First-principles data

When the reaction Si-CH3 + HBr → Si-Br + CH4 of one molecule with one Si-CH3 bond in amorphous carbon-doped silicon oxide (SiCOH) with a methyl/Si molar ratio of unity (represented by Si<sub>22</sub>C<sub>22</sub>O<sub>33</sub>H<sub>66</sub>) (at one 1.84 Å bond picked as typical, with the attacked Si bonded to O at 1.63, O at 1.63, O at 1.63 and C at 1.84 Å, and the leaving C to 3 H and 1 Si at angles of 111°, 111° and 111° to the bond, at the transition state) is calculated with r²SCAN+rVV10 (remark: the glass is a bond-switching model), the imaginary wavenumber with the rest of the glass held still is 217 cm-1, the distance from the attacked Si to the leaving C is 2.34 Å, the distance from the attacked Si to the molecule's Br is 2.95 Å, the distance from the molecule's Br to the transferred H is 2.28 Å and the distance from the leaving C to the transferred H is 1.15 Å.

We ran PBE0-D3(BJ)//ωB97X-D3(BJ) on the gas-phase ligand exchange SiF(CH3)3 + Al(CH3)3 → Si(CH3)4 + Al(CH3)2F (remark: not checked against measurements) and found that its activation enthalpy at 298 K (from separated reactants, singlet path) is 64.1 kJ/mol.

We ran optB88-vdW//rev-vdW-DF2 on Hf(N(CH3)2)2(NH2)Cp adsorbed on Hf/N-terminated HfN(100) (remark: the same calculation in rev-vdW-DF2 missed its lab check) and found that its formation energy (against Hf(s), CH4(g), NH3(g) and H2(g)) is 3.23 eV.

When a complex of Al at the Hf position and W at the Hf position in monoclinic HfO<sub>2</sub> [P2<sub>1</sub>/c, monoclinic] (charge -1, spin 1, about C1 symmetry, nucleus: O with 1 W at 2.14 Å and 3 Hf at 2.15 to 2.26 Å, 2.14 Å from the atom with the most spin) is calculated with DD-PBE0 on HSE06 geometries, the isotropic ¹⁷O hyperfine coupling a is 0.58 MHz, the axial ¹⁷O hyperfine coupling b (A∥ = a + 2b) is 2.28 MHz, the quadrupole coupling eQVzz/h of ¹⁷O is -1.93 MHz and the net spin on the atom (in its Voronoi cell) is 0.068 electrons.

We ran DD-PBE0 on HSE06 geometries on a complex of Sc at the Hf position and W at the Hf position in HfZrO<sub>4</sub> [Pc, monoclinic] (polar orthorhombic phase, Hf and Zr in alternate (001) planes, charge 0, spin 1/2, about C1 symmetry, nucleus: Zr with 7 O at 2.03 to 2.25 Å, 3.47 Å from the atom with the most spin) (remark: hardly checked against measurements for such a metal; the isotropic part lacks core polarization) and found that its axial ⁹¹Zr hyperfine coupling b (A∥ = a + 2b) is -0.46 MHz.

We ran r²SCAN+rVV10 on a 4-atom Mg cluster on bare Si(100), with buckled dimers (p(2×2)) (lowest form found, unreacted with the surface) (remark: this method missed its lab check) and found that its energy per atom relative to the bulk metal is -0.35 eV, its binding energy per atom against free atoms (positive if bound) is 2.17 eV and its energy to split into adsorbed clusters of 2 and 2 atoms is 0.04 eV.

We ran r2SCAN meta-GGA on Nb [Im-3m, cubic] (under uniaxial tension along [111], all other stress components relaxed) (remark: past the first instability in r2SCAN) and found that its strain energy (at 30% tensile strain) is 372.2 meV/atom, its strain energy (at 32.5% tensile strain) is 436.6 meV/atom, its strain energy (at 35% tensile strain) is 502.6 meV/atom, its strain energy (at 36.4% tensile strain) is 538.6 meV/atom, its strain energy (at 37.5% tensile strain) is 569.1 meV/atom and its strain energy (at 40% tensile strain) is 633.5 meV/atom.

We ran rev-vdW-DF2 on the reaction Ni(CH2CHCH2)Cp(g) + 3 CH3CH(CH3)OH(g) → Ni(s) + 3 CH3C(CH3)O(g) + 8/3 CH3CHCH2(g) (remark: this method missed its lab check, putting depositions too far uphill) and found that its electronic reaction energy is -0.05 eV, its reaction free energy with each gas at 1 bar (200 °C) is -2.01 eV, its reaction free energy with each gas at 1 bar (300 °C) is -2.38 eV and its reaction free energy with each gas at 1 bar (400 °C) is -2.74 eV.

When an N atom (bonded to 4 Ti at 2.02 to 2.17 Å and 1 Al at 2.06 Å; bonded to the added Al; 0.3 Å into the electrode from the electrode's outer plane) at Al on Ti's site (in the electrode's outer plane) in a stack of monoclinic HfO<sub>2</sub>(010) sandwiched between TiN(001) electrodes with an excess of 7.5 O atoms/nm² is calculated with LAK ΔSCF on r²SCAN geometries (remark: atoms' shifts narrowly missed their lab check; one small model of the interface), the core-level N 1s binding-energy shift (relative to the same atom without the defect) is -0.25 eV.

When a complex of Al at the Ge position and an interstitial H atom in rutile GeO<sub>2</sub> [P4<sub>2</sub>/mnm, tetragonal] (charge 0, C1 symmetry, local vibrational mode: the 3rd highest of 4, a bend or wag of H across its bond to O) is calculated with HSE06 at r²SCAN's lattice (remark: may lie within the host's longitudinal optical band), the harmonic wavenumber is 895 cm-1.

We ran DD-r²SCAN + one-dimensional multiphonon theory with HSE06 coupling on a complex of Mo at the In position and an In-site vacancy in bixbyite In<sub>2</sub>O<sub>3</sub> (6-fold O-coordinated In site (mean distance 2.19 Å) and 6-fold O-coordinated In site (mean distance 2.19 Å), total magnetic moment 0 μB for q = +2 and 1 μB for q = +1, metastable configuration for q = +1) (remark: one charge is never the lowest (negative U); other routes probably dominate; such values missed their lab check badly, and real capture can be far faster) and found that its direct multiphonon capture cross-section at 300 K (electron capture at charge +2) is 9.4e-17 cm².

We ran LAK ΔSCF on r²SCAN geometries on a Zn atom (neighbours O at 1.93, 1.96 and 1.96 Å; H at 1.84 Å; nearest metal In at 3.09 Å; 1.84 Å from the defect) at an O vacancy holding one H (charge +1; as H on metal; the missing O was bonded to 1 In and 3 Zn; nearest metals In at 1.8 Å, Zn at 2.1 Å, Zn at 2.2 Å, Zn at 2.2 Å and In at 3.3 Å) in amorphous indium-zinc oxide (1:3 In:Zn) (remark: not checked against measurements; a learned potential made the glass; without the cell's charged background, about 0.2 eV higher per unit of positive charge) and found that its core-level Zn 2p binding-energy shift (relative to its element's mean in the defect-free film) is 0.16 eV.